Computed values

Within r2SCAN meta-GGA, FeCoPt4Ni4 (#99) is found to have an electronic DOS in a window of about ±0.2 eV centered on the Fermi energy of 0.852 states/eV per atom, a spin polarisation of the electronic states near the Fermi level of -61.29 % and a largest atomic spin magnetic moment of 3.163 Bohr magnetons.
A substitutional mercury impurity at the cadmium site (site 1 of 2) in MgCd2Zn3O6 (#6) (site fraction 1/4) was studied in r2SCAN meta-GGA, where its calculated largest eigenvalue gap in the neighborhood of the Fermi level equals 0.535 eV and its calculated energy separation between the highest filled and lowest empty states equals 0.535 eV.
Within r²SCAN+D3(BJ), As substituting for O (3-fold site) in orthorhombic CuGeO3 (Pmma) (1 in 18) (remark: not the ground state; doubtful: the moment doesn't fit the electron count, so bands are partly filled on this k-mesh) is found to have a total spin moment per cell of 4.517 Bohr magnetons and a largest atomic spin magnetic moment of 0.717 Bohr magnetons.
Within HSE06 hybrid DFT, Ga8PAs4Sb3 (#160) is found to have a calculated energy separation between the highest filled and lowest empty states of 0.121 eV.
A (11-20)-oriented surface of SnC (#166) (film 5.3 angstroms in thickness) was studied in DFT (PBEsol), where its surface energy per unit area equals 0.68 J/m².
A substitutional germanium impurity at the bismuth site in Mg3Rh3Bi (#166) (site fraction 1/4) was studied in HSE06 hybrid DFT, where its substitution energy equals -1.08 eV.
Hf3ZrRe8 (#156) was studied in r2SCAN meta-GGA, where its atomic volume equals 17.1 Å³/atom.
A substitutional manganese impurity at the silicon site in Ba3SiO5 (#140) (site fraction 1/4) was studied in r²SCAN+rVV10, where its total spin moment per cell equals 3 Bohr magnetons and its largest atomic spin magnetic moment equals 2.339 Bohr magnetons.
Within HSE06 hybrid DFT, a substitutional zirconium impurity at the scandium site (site 2 of 2) in Sc2AlN3 (#59) (site fraction 1/16) is found to have a calculated largest eigenvalue gap in the neighborhood of the Fermi level of 1.278 eV and a calculated energy separation between the highest filled and lowest empty states of 0.000 eV.
Within HSE06 hybrid DFT, a (100)-oriented surface of Zr2PdH2 (#139) (film 7.9 angstroms in thickness) (remark: doubtful: it includes the strain energy of another functional's geometry) is found to have a surface energy per unit area of 1.76 J/m².
Within DFT (PBEsol), K2Ag2ZrTe4 (#21) is found to have an incompressibility of 23 GPa.
Within r2SCAN meta-GGA, a neutral yttrium vacancy in a sheet of YI3 (32-atom supercell) is found to have a largest atomic spin magnetic moment of 0.148 Bohr magnetons.
La3PtCu (#12) was studied in DFT (PBEsol), where its Debye temperature from elastic constants equals 159.8 K.
A substitutional antimony impurity at the bismuth site in Pt5InBi (#123) (site fraction 1/4) was studied in r²SCAN+SOC, where its substitution energy equals -1.05 eV.
A neutral platinum vacancy (site 1 of 3) in Mg2Pt4AlSi3 (#115) (40-atom supercell, referenced to the pure elements) was studied in HSE06 hybrid DFT (remark: doubtful: it includes the strain energy of another functional's geometry), where its formation energy E_f equals 2.14 eV.
Within r2SCAN meta-GGA, a (100)-oriented surface of TiMn2Ga3 (#65) (film 7.6 angstroms in thickness) (remark: doubtful) is found to have a magnetization M of 1.01 Bohr magnetons per atom.